First-principles data

r2SCAN+rVV10 predicts that Ba6AgS5 (P-3m1) has a bulk modulus of 40 GPa. r2SCAN meta-GGA predicts that AlGeAsO$_6$ (Pmn2$_1$) has an energy of formation of -2.0 eV per atom. r2SCAN meta-GGA gives YAl$_{15}$N$_{16}$ (Pmm2) an energy above competing phases of 99 meV/atom. r2SCAN+U gives CoFeSi$_2$O$_6$ (P2$_1$/c) a largest atomic moment of 3.38 μB, a magnetisation of 0.00 T and a lead of parallel spins over the best other order of -2 meV per magnetic atom. r2SCAN+U predicts that Mg$_6$VO$_8$ (I4/mmm) has a net moment of 0.0 μB per atom. r2SCAN meta-GGA gives NbV$_3$O$_{10}$ (Pmn2$_1$) an energy of formation of -2.6 eV per atom. DD-RSH-CAM with spin-orbit coupling predicts that cassiterite (SnO$_2$) has a computed excess of the least direct gap over the band gap by DD-RSH-CAM of 0.00 eV. HSE06 hybrid DFT gives Sr3GeO (R-3) a computed band gap of 0.0 eV. HSE06 hybrid DFT predicts that Ge$_2$MoN$_4$ (P2$_1$/m) has a computed band gap of 1.2 eV. r2SCAN meta-GGA gives Na$_3$SeF (P4/mbm) a net moment of 0.0 μB per atom. r2SCAN meta-GGA predicts that BaLu$_2$O$_4$ (Pnma) has a bulk modulus of 135 GPa. r2SCAN+rVV10 predicts that Cs$_{12}$Ag$_5$CuGeTa$_5$Te$_5$S$_{19}$ (P1) has a largest atomic moment of 0.42 μB, a magnetisation of 0.00 T and a lead of parallel spins over the best other order of -5 meV per magnetic atom. r2SCAN meta-GGA gives LiMg$_2$AlS$_4$ (Pmn2$_1$) a net moment of 0.0 μB per atom. DD-r2SCANH with spin-orbit coupling gives CuCdScS$_3$ (R3m) an excess of the least direct gap over the band gap by DD-r2SCANH of 0.39 eV. GGA-PBEsol gives the (001) surface plane of ZrGeSi (Cmcm) a surface energy of 1.5 J/m². r2SCAN+rVV10 gives CsK$_2$Pd$_4$Sn$_2$ (Fmm2) (remark: the magnetic order is undecided) a largest atomic moment of 0.06 μB, a magnetisation of 0.02 T and a size of the spin polarisation at Fermi level of 5 %. r2SCAN+rVV10 predicts that the (010) surface plane of Li$_2$HgCl$_4$ (Imma) (remark: from the mean of two faces 0.6 eV apart) has a semilocal electron affinity of 4.57 eV and a semilocal ionisation energy of 7.18 eV. r2SCAN meta-GGA gives Rb$_2$NaLiCa$_4$I$_{12}$ (C2/m) a shear modulus of 6 GPa and a Young's modulus of 15 GPa. r2SCAN meta-GGA predicts that the (100) surface of La3Ti4O12 (Im-3) (remark: on the La3O4 side of (100), next to La and O) has a barrier to splitting gaseous H2 in r2SCAN of 0.18 eV, a barrier to splitting adsorbed H2 in r2SCAN of 0.29 eV, a transition-state energy for splitting H2 in r2SCAN of 0.18 eV and an energy of H2's fragments side by side in r2SCAN of 0.03 eV. r2SCAN meta-GGA predicts that the (110) surface of Ca2NiSi3 (Fmmm) (no spin) has a surface energy of 1.1 J/m². r2SCANh gives inverse spinel Zn2SnO4 (Imma) an energy of formation of -1.7 eV per atom. r2SCAN+U predicts that Mg$_3$VO$_4$ (P2/c) has a net moment of 0.0 μB per atom. r2SCAN meta-GGA gives the (10-13) surface of Co2NbAl (P63/mmc) a work function of 4.3 eV. r2SCAN meta-GGA gives V21C20H (C2/m) a computed band gap of 0.0 eV. r2SCAN meta-GGA gives Hf2CuAl9 (P4/mmm) a volume of 16 Å³ per atom. r2SCAN+rVV10 gives CsAg2VO4 (I-42d) a density of 6.11 g/cm³ and a cohesive energy of 4.48 eV/atom. HSE06 hybrid DFT gives BaCaSc$_2$O$_5$ (P4/mmm) a computed band gap of 3.8 eV. In experiments on Ta2O5 (amorphous), the Young's modulus is 140 GPa (film). In experiments on Ta2O5 (phase not stated), the shear modulus is 58 GPa (effective C44 of textured sputtered film, surface acoustic waves). r2SCAN meta-GGA predicts that Ta$_2$O$_5$ (Pnma) has a shear modulus of 79 GPa and a Young's modulus of 201 GPa. r2SCAN+D4 gives Ta$_4$Se$_9$ (Cm) (non-spin-polarized) a density of 6.95 g/cm³ and a states at Fermi level of 0.582 per eV per atom. r2SCAN+rVV10 gives Pb$_8$La$_4$V$_5$S$_{22}$ (P$\bar{1}$) an energy of formation of -1.3 eV per atom. r2SCAN meta-GGA gives the (100) surface plane of CaIr$_2$Al$_2$ (I4/mmm) a surface energy of 1.5 J/m². r2SCAN meta-GGA gives the (10-1) surface of Mg16Sb8N23Cl (P1) (remark: may be polar) a surface energy of 1.3 J/m².